Simulation summary

When Mo₄Sc₃LuC₈ [R3̄m, no. 166] is calculated with r²SCAN, the energy of formation is -0.41 eV per atom.
We ran G0W0 with the Bethe-Salpeter equation (from r2SCAN) on Ta₅RhO₁₄ [P1̄, no. 2] and found that its energy of the lowest direct exciton by G0W0 and the Bethe-Salpeter equation is 1.88 eV and its binding energy of the lowest singlet exciton on G0W0's levels is 1.20 eV.
When LaSrC₄ [P2/c, no. 13] is calculated with r2SCAN, for the best-conducting or the mean polarisation, the energy of the lowest plasmon for the best-conducting or the mean polarisation is 2.02 eV.
We ran r2SCAN+U on Ti₃GeO₈ [P4̄m2, no. 115] and found that its volume is 11.2 Å³ per atom.
When SrMo5O8 [P21/c] is calculated with r²SCAN, the shear modulus is 96 GPa and the Young's modulus is 245 GPa.
When Ta₃Ti₂Mg₄N₉ [C2/m, no. 12] is calculated with r²SCAN, the energy of formation is -1.42 eV per atom.
We ran r²SCAN on HgPdAc₂ [Fm3̄m, no. 225] and found that its calculated band gap is 0.00 eV.
When stannite HgCu₂SiTe₄ is calculated with r2SCAN+rVV10, the net moment is 0.00 μB per atom.
We ran r2SCAN+U with the gap of HSE06, with independent particles on VTaO₄ [I4₁md, no. 109] and found that its film's extinction coefficient k at 193 nm is 0.94 and its film's refractive index n at 193 nm is 2.64.
When La3Pd4 [R-3] is calculated with r²SCAN, the calculated band gap is 0.00 eV.
We ran r2SCAN+rVV10 on TlSmW2O8 [C2/c] and found that its largest acousto-optic figure of merit for longitudinal sound is 12.69 10⁻¹⁵ s³/kg, its largest Brillouin figure n⁷p²/ρv is 424 10⁻⁹ m² s/kg, its change of the mean refractive index with pressure is 8.22 10⁻³ per GPa and its largest stress-optic coefficient is 6.85 per TPa.
When N₃H₁₂Pb₃BiTe₄F₄ [R3m, no. 160] is calculated with HSE06 with spin-orbit coupling, the band gap with spin-orbit coupling in HSE06 is 0.20 eV, the spin splitting at the valence edge in HSE06 is 129 meV, the spin splitting at the conduction edge in HSE06 is 522 meV, the linear coefficient of the conduction edge's spin splitting in HSE06 is 3.96 eV Å, the share of Rashba's pattern in the conduction edge's spins in HSE06 is 100 % and the share of the conduction edge's spins on one axis in HSE06 is 50 %.
When ReMoO₆ (211) [Fm3̄m, no. 225] is calculated with r2SCAN+U, the surface energy is 0.61 J/m².
When SnP [Cmcm, no. 63] is calculated with r²SCAN, the root-mean-square Fermi velocity is 11.13 10⁵ m/s, the plasma frequency along a is 8.59 eV, the plasma frequency along b is 1.67 eV and the plasma frequency along c is 8.67 eV.
When the (001) surface of KTlTe [Pnma] is calculated with r2SCAN+rVV10, the surface energy is 0.26 J/m².
When Bi2SeS2 [R-3m] (temperature: 900, bands: hse06, carriers: holes, doping: 19) is calculated with strained cells' stresses (r2SCAN+rVV10), the longitudinal modulus, as AMSET was given it is 62 GPa.